First-principles data

r²SCAN molecular dynamics run on Sb₂Te₃, primary knock-on tellurium atom, tetradymite structure, PKA bonded to 3 Sb, 140-atom supercell at 0 K, r2SCAN+rVV10 lattice constants, recoil direction [-0.48 1 -0.52 -0.01], 46° off the nearest bond direction, impact parameter 0.2 Å to the Te atom 4.3 Å ahead, single trajectory at a PKA energy of 14.3 eV finished: distance between the recoiling atom and its original site 884.17 fs into the recoil = 4.04 Å
LAK on r²SCAN geometries run on indium gallium oxide (amorphous, 1 In per 5 Ga), Ga atom (bonded to 4 O; 3.82 Å from the defect) at an O vacancy (charge 0; the missing O was bonded to 3 Ga; nearest metals Ga at 1.5 Å, Ga at 1.5 Å, Ga at 3.4 Å, Ga at 3.7 Å and Ga at 3.7 Å) (remark: such values missed their lab check; a learned potential made the glass; includes a lasting rearrangement of the glass) finished: NQCC C_Q for Ga-71 = 23.1 MHz
r²SCAN+rVV10//rev-vdW-DF2 run on reaction Al(iPr-amd)I* → Al(iPr-amd)* + I* on Al-terminated Ni2Al3(10-11), iPr-amd: N,N'-diisopropylacetamidinate (remark: this method puts whole depositions too far uphill) finished: surface reaction energy ΔE, each adsorbate in its own cell = 0.07 eV
r2SCAN meta-GGA run on amorphous indium gallium zinc oxide with an atomic ratio of In:Ga:Zn = 1:4:1, O atom (bonded to 1 In, 1 Ga and 1 Zn; 3.70 Å from the defect) at an O vacancy with one H 2.6 Å away (charge -1; as H on metal; the missing O was bonded to 1 In and 2 Ga; the metals nearest to the vacant site are Ga at 1.4 Å, In at 1.9 Å, Ga at 2.1 Å, Zn at 3.1 Å and Ga at 3.4 Å) (remark: such values missed their lab check; a learned potential made the glass; metals trap two of the electrons, and in HSE06 such forms are almost never as stable as charge +1) finished: ¹⁷O C_Q = 5.47 MHz, EFG asymmetry parameter η = 0.37